Calculated properties

## zincblende GaP in F-43m, Zr atom occupying a Ga lattice site (Zr_Ga), M_tot = 0 μ_B at q = +1, M_tot = 1 μ_B at q = 0
HSE06 results
remark: such energies were too low in their lab check
vertical photoluminescence energy for electron capture at charge +1: 0.85 eV
vertical optical transition energy for electron ionization at q = 0: 1.06 eV
vertical luminescence energy for valence-band hole capture, initial defect charge 0: 1.20 eV
vertical valence-band-to-defect transition energy, initial charge +1: 1.41 eV

## gaseous WCl3Br2, name: dibromotrichlorotungsten
G0W0@ωB97X-D3(BJ)//ωB97X-D3(BJ) results
remark: not checked against measurements
ionization energy of occupied level 13, counted from the highest, degenerate levels grouped: 13.9 eV
ionization energy of occupied level 14, counted from the highest, degenerate levels grouped: 14.1 eV
ionization energy of occupied level 15, counted from the highest, degenerate levels grouped: 14.5 eV
ionization energy of occupied level 16, counted from the highest, degenerate levels grouped: 15.1 eV
ionization energy of occupied level 17, counted from the highest, degenerate levels grouped: 24.5 eV
ionization energy of occupied level 18, counted from the highest, degenerate levels grouped: 24.5 eV

## bilayer of PtSSe (S-Pt-Se from the bottom) on PtSSe (Se-Pt-S from the bottom) sliding from AcB CbA to AcB AcB stacking, bottom-up stacking notation, uppercase anions
optB86b-vdW results
remark: not checked against measurements; sensitive to the choice of valence shells
interlayer binding energy (in AcB AcB stacking): 28.65 meV/Å²
sliding barrier (out of AcB AcB stacking): 85.90 meV per unit cell
sliding barrier per area (out of AcB AcB stacking): 7.549 meV/Å²
sliding barrier (out of AcB CbA stacking): 5.11 meV per unit cell
peak interlayer shear stress (out of AcB AcB stacking): 1658 MPa

## polar orthorhombic Hf0.5Zr0.5O2 (space group Pca2_1) with 3.12% of the cations replaced by Y and 1.56% of the anions replaced by H, zero stress, one Zr16Hf15YO63H SQS supercell, coherent switching path through the t-phase
PBEsol results
remark: not checked against measurements
polarization switching barrier: 55.0 meV per formula unit
reaction energy of polarization switching, E_final − E_initial, without dopant rearrangement: 7.4 meV per formula unit
Psp (half the switching charge along c): 52.4 μC/cm2

## monoclinic Ga2O3, Ca–In defect pair (Ca_Ga–In_Ga), charge 0, spin 1/2, on the Ga site with 6 O at a mean 2.00 Å and the Ga site with 6 O at a mean 2.00 Å, about C1 symmetry, nucleus: Ga with 6 O at 1.94 to 2.08 Å, 4.39 Å from the atom with the most spin
PBEsol on HSE06 geometries results
remark: the isotropic part lacks core polarization
Fermi contact term for ⁶⁹Ga: -10.8 MHz
dipolar hyperfine coupling T(⁶⁹Ga) (A∥ = A_iso + 2T): 0.77 MHz

## theta-Al2O3, Hf–H defect pair (Hf_Al–H_i), charge -1, spin 1/2, on the Al site with 6 O at a mean 1.93 Å, about Cs symmetry, nucleus: O with 3 Al at 1.86 to 1.94 Å and 1 Hf at 2.10 Å, 2.1 Å from the atom with the most spin
DD-PBE0 on HSE06 geometries results
isotropic part of the ¹⁷O hyperfine tensor: -54.3 MHz
anisotropic part b of the ¹⁷O hyperfine interaction (A∥ = a_iso + 2b): -11.7 MHz
nuclear quadrupole coupling constant of ¹⁷O: 1.71 MHz
Voronoi spin population of the atom: 0.092 electrons

## thermal atomic layer deposition of Ni on Ni(111) using Ni(tmeda)Cl2 followed by H2O2, doses: 10 Pa for 2 s then 100 Pa for 10 s, with 5 s purges, tmeda: tetramethylethylenediamine
a mean-field microkinetic model on r2SCAN+rVV10//rev-vdW-DF2 (worse than guessing on published processes) results
remark: this model missed its lab check; the model has no sink for the precursor's carbon, so any that stays limits growth; the precursor may be bound too weakly, as this method favours another spin; no growth of Ni, with solid NiO favoured; that may be false, as this functional puts deposition too far uphill
net areal density of Ni atoms added per cycle at 100 °C: 0.00 atoms/nm²
net areal density of Ni atoms added per cycle at 200 °C: 0.00 atoms/nm²
net areal density of Ni atoms added per cycle at 300 °C: 0.00 atoms/nm²
net areal density of Ni atoms added per cycle at 400 °C: 0.00 atoms/nm²

## ZnO in P6_3mc, B4 structure, compression ∥ [0001], uniaxial stress state
r2SCAN results
lateral strain ε_lat parallel to [2-1-10] at 10% axial shortening: 3.7 %
lateral strain ε_lat parallel to [2-1-10] at 12% axial shortening: 4.5 %

## β-Si3N4 in P6_3/m, Hf–Si defect pair (Hf_Si–Si_N), charge 0, spin 1/2, on the N site with 3 Si at a mean 1.74 Å, about C1 symmetry, nucleus: Si with 3 N at 1.71 to 1.88 Å and 1 Si at 2.34 Å, 2.34 Å from the atom with the most spin
HSE06 results
Voronoi spin population of the atom: 0.086 electrons
spin-up minus spin-down p occupation in the atom's PAW sphere: 0.011 electrons
atomic d spin population ρd (PAW sphere): 0.015 electrons

## bare anatase TiO2(101), ordered monolayer of the thiol C6HF5S (R-SH → RS* + H*, R = pentafluorophenyl, H* on a surface anion), 2.58 molecules per nm², 1 per cell
r2SCAN+rVV10 on rev-vdW-DF2 geometries results
remark: not checked against measurements
SAM formation energy per molecule vs the unfunctionalized surface and gas-phase precursor (negative if exothermic): -1.34 eV

## amorphous mixed oxide of indium, gallium and zinc in the atomic proportions 3:1:2, Zn atom (bonded to 4 O; 3.18 Å from the defect) at an O vacancy holding one H (charge -1; as H on metal; the missing O was bonded to 3 In and 1 Ga; nearest metals In at 2.0 Å, Ga at 2.1 Å, In at 2.2 Å, In at 2.2 Å and Zn at 3.3 Å)
LAK on r2SCAN geometries results
remark: such values missed their lab check; a learned potential made the glass; it may ionize in a larger cell; metals trap two of the electrons, and in HSE06 such forms are almost never as stable as charge +1
nuclear quadrupole coupling constant C_Q of ⁶⁷Zn: 14.0 MHz

## bulk LaCl3 in P63/m, etch reaction LaCl3(s) + 3 H2O(g) → La(OH)3(g) + 3 HCl(g)
RPBE//r2SCAN+rVV10 results
remark: only r2SCAN+rVV10 has a lab check's verdict
ΔE_overall per atom removed: 3.40 eV

## first transition state in the aqueous cleavage of the Si-Si bond of Si(OH)-Si at a corner of a ten-atom cage cut from silicon and capped with H, as on a (111) face (a cluster model of silicon) by OH⁻ with N(CH3)4⁺, 3 further explicit waters, etchant at 1 mol/L, its parts already together, direct path with no adduct; at this point: Si-O forms, Si-Si breaks and H transfer
ωB97M-V/SMD//B3LYP-D4 results
Si(central)–Si(leaving) Wiberg index: 0.80
IAO atomic charge at the Si centre: 0.70 e
IAO charge q(Si) of the leaving atom: 0.07 e
forming-bond Si–O Wiberg index: 0.25

## ZrSiO4 in I4_1/amd, La–vacancy defect pair (La_Zr–v_O), minimum-energy configuration at every charge state
DD-r2SCAN results
remark: not checked against measurements
(+1/−1) level relative to the valence band maximum: 4.37 eV
dε(+1/-1)/dP, referenced to the VBM: -5 meV/GPa
linear pressure coefficient of E_CBM − ε(+1/-1): 31 meV/GPa

## SiO2/GaN stack with interfaces on the polar GaN faces, added Si atom (bonded to 3 N at 1.69 to 1.72 Å; 1.3 Å into the GaN from the interface at the Ga face (0001) of GaN) at a Ga dangling bond (backed by three N) with Si in place of the Ga (charge +2; 1.3 Å into the GaN from the interface at the Ga face (0001) of GaN) in a stack
r2SCAN ΔSCF on HSE06 geometries results
remark: atoms' shifts narrowly missed their lab check; one small model of the interface; the frozen core made Si's shifts 12% too large in test molecules; includes this model's interface dipole
ΔEB(Si 2p) referenced to the average line position inside the a-SiO2 layer without the defect: 0.67 eV

## OH-terminated α-cristobalite SiO2(101) bearing 4.9 single Si–OH groups per square nanometer, C atom (in C2H9N2Si; bonded to 3 H and N; one of 2 alike) of the adsorbed product of the step O-SiH(NMe2)2* + NH3 → O-SiH(NH2)(NMe2)* + HNMe2 (earlier: SiH(NMe2)3 binds at O-H and loses NMe2 as HNMe2), adsorption density 0.61 nm⁻²
PBEsol ΔSCF on r2SCAN+rVV10 geometries results
remark: not checked against measurements; the product may have lower forms
C 1s core-level shift relative to C bonded to 3 H and N in gas-phase SiH(NMe2)3: -0.02 eV